{"compound": "As2Se3", "space_group": "P-3m1", "method": "evGW0@PBEsol", "theoretical smallest direct gap [eV]": 0.908, "measured": "As2Se3 (phase not stated): smallest direct gap = 2.2 eV (single crystal, optical absorption and photoconduction)"}
{"compound": "Ag3SbF12", "space_group": "P-1", "system": "O substituting for F (site 2 of 6), 1 in 24", "method": "r2SCAN", "remark": "doubtful", "theoretical gap between filled and empty levels [eV]": 0.341}
{"compound": "Sr2Sb2Te", "space_group": "I4/mmm", "method": "SevenNet-0 (machine-learned potential)", "formation energy [eV/atom]": -1.04}
{"compound": "Ti6CuZn", "space_group": "P4/mmm", "system": "Ag substituting for Cu, 1 in 4", "method": "HISS", "density of states within about 0.4 eV of the Fermi level [states/eV per atom]": 0.840}
{"compound": "weberite (AlF₇MgNa₂)", "system": "oxygen on the fluorine site (next to 1 Al), 1 of 28 replaced", "method": "r2SCAN", "net spin moment of the cell [μB]": 1, "largest spin moment on one atom [μB]": 0.814}
{"compound": "Cu₂O₅Sr₃", "space_group": "Immm", "method": "GAM", "remark": "doubtful: it includes the strain energy of another functional's geometry", "formation energy [eV/atom]": -1.57}
{"compound": "Y2Al3Si2", "space_group": "C2/m", "system": "(100) surface, 9.9 Å film", "method": "HSE06", "theoretical band gap [eV]": 0.00}
{"compound": "Ga₄Pt₁₃Y₆", "space_group": "Im3̄m", "system": "silver on the platinum site (6-fold site), 1 of 26 replaced", "method": "HSE03", "density of states within about 0.4 eV of the Fermi level [states/eV per atom]": 0.348}
{"compound": "Ge₅SY₈", "space_group": "I4̄", "method": "BEEF-vdW", "density of states within about 0.4 eV of the Fermi level [states/eV per atom]": 0.690}
{"compound": "CaNb2O6", "space_group": "C2/m", "system": "(010) surface, 5.7 Å film", "method": "HSE12s", "remark": "doubtful: it includes the strain energy of another functional's geometry", "surface energy [J/m2]": 1.01}
{"compound": "Cu₂Te₃Ti", "space_group": "P2₁/m", "system": "isolated sheet, 1L", "method": "r2SCAN+D3(BJ)", "formation energy [eV/atom]": -0.36}
{"compound": "Co6BSn2", "space_group": "Fm-3m", "system": "(111) surface, 8.6 Å film", "method": "r2SCAN", "remark": "doubtful", "surface energy [J/m2]": 1.32}
{"compound": "barium zirconate", "space_group": "I4/mcm", "method": "HSE06", "bulk modulus [GPa]": 160}
{"compound": "Al₃CoNi₃Pt", "space_group": "P4mm", "system": "neutral nickel on the cobalt site, 32-atom supercell, referenced to the pure elements", "method": "r2SCAN+rVV10", "formation energy [eV]": -0.19}
{"compound": "Ge₄NiPd₂", "space_group": "R3̄m", "system": "(112̄0) face, film thickness 9.6 Å", "method": "r2SCAN", "density of states within about 0.2 eV of the Fermi level [states/eV per atom]": 0.445}
{"compound": "palmierite-type Ba₃Nb₂O₈", "method": "DD-r2SCANH", "theoretical widest gap near the Fermi level [eV]": 7.529, "theoretical gap between filled and empty levels [eV]": 7.529}
{"compound": "Ba₂SnTe₃", "space_group": "C2/c", "method": "r2SCAN", "remark": "doubtful", "hole mass (harmonic mean over directions) [m_e]": 1.270}
{"compound": "Ca₃Ga₈Ni₃", "space_group": "P1̄", "method": "r2SCAN+rVV10", "density of states within about 0.4 eV of the Fermi level [states/eV per atom]": 0.324}
{"compound": "AlAs₃Ga₄P₂", "space_group": "Imm2", "system": "germanium on the arsenic site (site 2 of 3), 1 of 15 replaced", "method": "r2SCAN", "theoretical widest gap near the Fermi level [eV]": 1.475, "theoretical gap between filled and empty levels [eV]": 0.000}
{"compound": "HfP₂Y", "space_group": "R3̄m", "system": "(112̄0) face, film thickness 5.7 Å", "method": "HSE06", "work function [eV]": 3.79}
{"compound": "TlZnCl3", "space_group": "Cc", "system": "neutral Cl vacancy (site 2 of 3), 30-atom cell", "method": "HSE06", "mean outward shift of the defect site's first shell of neighbours [Å]": -0.365, "largest shift of a host atom [Å]": 1.475}
{"compound": "Bi₂Ca₂O₇", "space_group": "Imma", "system": "molybdenum on the bismuth site (site 2 of 2), 1 of 8 replaced", "method": "r2SCAN", "lattice constant a [Å]": 7.638, "lattice constant b [Å]": 10.63, "lattice constant c [Å]": 7.610, "mean distance from the doped site to its 6 nearest neighbours [Å]": 1.907, "change in volume per atom [%]": -0.599}
{"compound": "Ba4Pd3", "space_group": "I-43d", "system": "Ni substituting for Pd, 1 in 12", "method": "r2SCAN+rVV10", "substitution energy [eV]": 1.72}
{"compound": "HfTa2Si2", "space_group": "P4/mbm", "system": "neutral Hf vacancy, 30-atom cell", "method": "r2SCAN+SOC", "density of states within about 0.4 eV of the Fermi level [states/eV per atom]": 0.314}
{"compound": "CaI₃Tl", "space_group": "P2₁/m", "system": "isolated sheet, 2-layer stack", "method": "vdW-DF-cx", "mean electron effective mass [m_e]": 0.97}
{"compound": "AlCd₂CuSe₄", "space_group": "I4̄", "method": "MACE-MPA-0 (machine-learned potential)", "elastic constant C44 [GPa]": 25.81, "highest zone-centre vibration of the computed cell [cm⁻¹]": 321.8, "Poisson's ratio (Hill average)": 0.345, "longitudinal speed of sound in a polycrystal [km/s]": 3.781, "transverse speed of sound in a polycrystal [km/s]": 1.839, "elastic Debye temperature [K]": 207.9}
{"compound": "FeNi₆", "space_group": "R3̄", "system": "(101̄1) face, film thickness 8.2 Å", "method": "PBEsol", "surface energy [J/m2]": 2.81}
{"compound": "Ti2TaZn6", "space_group": "P6/mmm", "system": "(10-10) surface, 12.6 Å film", "method": "optPBE-vdW", "density of states within about 0.2 eV of the Fermi level [states/eV per atom]": 0.984}
{"compound": "PSSc₄Se₂", "space_group": "P2/m", "system": "iodine on the sulfur site, 1 of 4 replaced", "method": "MACE-MPA-0 (machine-learned potential)", "substitution energy [eV]": 3.01}
{"compound": "O₅TiV₂", "space_group": "Cmcm", "system": "(001) face, film thickness 14.6 Å", "method": "PBEsol", "density of states within about 0.2 eV of the Fermi level [states/eV per atom]": 0.727, "spin polarisation near the Fermi level [%]": 99.38, "largest spin moment on one atom [μB]": 1.456}
{"compound": "Ga₂In₂SeTe₃", "space_group": "P3m1", "method": "HSE06+D3(BJ)", "theoretical widest gap near the Fermi level [eV]": 0.470, "theoretical gap between filled and empty levels [eV]": 0.470}
{"compound": "L12 Co₃Ti", "space_group": "Pm3̄m", "system": "germanium on the cobalt site, 1 of 24 replaced", "method": "PBEsol", "lattice constant a [Å]": 3.541}